Computed values

According to transition-state theory on RPBE with PBEsol's prefactor, a single Ir adatom at an A step (with a square microfacet) of Pt(111) (remark: the same calculation in r2SCAN+rVV10 missed its lab check on barriers; functionals disagree on its spin) has a hopping rate per path along the step edge, at its foot, at 25 °C of 9.7e-05 s⁻¹, a hopping rate per path along the step edge, at its foot, at 100 °C of 0.21 s⁻¹, a hopping rate per path along the step edge, at its foot, at 250 °C of 1300 s⁻¹ and a hopping rate per path along the step edge, at its foot, at 400 °C of 160000 s⁻¹.
According to transition-state theory on PBEsol, an individual Sb adatom at the Ru(0001) B-step with triangular microfacets (remark: the same calculation in r2SCAN+rVV10 missed its lab check on barriers) has a hopping rate per path along the step edge, at its foot, at 25 °C of 2100 s⁻¹, a hopping rate per path along the step edge, at its foot, at 100 °C of 130000 s⁻¹, a hopping rate per path along the step edge, at its foot, at 250 °C of 1.4e+07 s⁻¹ and a hopping rate per path along the step edge, at its foot, at 400 °C of 1.9e+08 s⁻¹.
According to transition-state theory on PBEsol with r2SCAN+rVV10's prefactor, one In adatom at the A step of Cu(111), the step with a square microfacet (remark: the same calculation in r2SCAN+rVV10 missed its lab check on barriers) has a hopping rate per path along the step edge, at its foot, at 25 °C of 4e+09 s⁻¹, a hopping rate per path along the step edge, at its foot, at 100 °C of 1.3e+10 s⁻¹ and a hopping rate per path along the step edge, at its foot, at 250 °C of 5.5e+10 s⁻¹.
At the transition-state theory on PBEsol level, one Sb adatom at the A step of Rh(111), the step with a square microfacet (remark: the same calculation in r2SCAN+rVV10 missed its lab check on barriers) shows a hopping rate per path along the step edge, at its foot, at 25 °C of 860 s⁻¹, a hopping rate per path along the step edge, at its foot, at 100 °C of 71000 s⁻¹, a hopping rate per path along the step edge, at its foot, at 250 °C of 1.1e+07 s⁻¹ and a hopping rate per path along the step edge, at its foot, at 400 °C of 1.7e+08 s⁻¹.
According to transition-state theory on PBEsol with r2SCAN+rVV10's prefactor, an individual Au adatom at the Ir(111) B-step with triangular microfacets (remark: the same calculation in r2SCAN+rVV10 missed its lab check on barriers) has a hopping rate per path along the step edge, at its foot, at 25 °C of 830 s⁻¹, a hopping rate per path along the step edge, at its foot, at 100 °C of 60000 s⁻¹, a hopping rate per path along the step edge, at its foot, at 250 °C of 7.9e+06 s⁻¹ and a hopping rate per path along the step edge, at its foot, at 400 °C of 1.2e+08 s⁻¹.